Simulation summary

Formula & Space group & System & Theory & Remark & E_vac − EF [eV] \\
\hline
TiPdIn & P-62m & (10-10) surface, 17.6 Å film & DFT-HSE06 & doubtful & 4.26 \\
Pt4Cu5 intermetallic & I4/mmm, tetragonal & (001) face, 7.6 Å film & DFT-r2SCAN & - & 5.21 \\
Au2Sn3 intermetallic & P63/mmc, hexagonal & (0001) face, 19.7 Å film & r²SCAN+rVV10 & - & 4.38 \\
cobalt silicide (Co3Si) & Cmcm, orthorhombic & (010) face, 7.3 Å film & BEEF-vdW & - & 4.99 \\
RuRh3 intermetallic & P63/mmc, hexagonal & (0001) face, 6.5 Å film & GAM & - & 5.02 \\
Ag4Al5 intermetallic & I4/mmm, tetragonal & (100) face, 4.3 Å film & DFT (LDA) & - & 4.48 \\
Hf3TiBi4 intermetallic & Pmmn, orthorhombic & two-dimensional structure, 2 layers & rVV10 & - & 4.46 \\
silver copper sulfide (Ag4CuS2) & R-3m, rhombohedral & (0001) face, 14.2 Å film & DFT-PBEsol & - & 4.61 \\
lanthanum iridium platinum silicide (LaIrPtSi2) & P4/nmm, tetragonal & (100) face, 4.2 Å film & DFT-HSE06 & - & 3.99 \\
hafnium ruthenium silicide (HfRuSi) & Pnma, orthorhombic & (010) face, 4.0 Å film & DFT-PBEsol & - & 4.41 \\
ZrCoSi & Pnma & (100) surface, 12.8 Å film & DFT-PBEsol & - & 4.79 \\
barium gallium germanide (BaGa2Ge2) & P-3m1, trigonal & (10-11) face, 10.0 Å film & TM & doubtful & 3.30 \\
Y3FeAl3Sn2 intermetallic & P-62m, hexagonal & (10-10) face, 18.6 Å film & DFT-HSE06 & - & 3.30 \\
Mg5Pd4In4 intermetallic & I4/m, tetragonal & (110) face, 8.6 Å film & DFT-PBEsol & - & 3.98 \\
La5Ga2 intermetallic & Ibam, orthorhombic & (110) face, 14.0 Å film & HSE12s & - & 2.94 \\
Mg4NbRh5 intermetallic & P4/mmm, tetragonal & (101) face, 12.2 Å film & DFT-HSE06 & - & 3.63 \\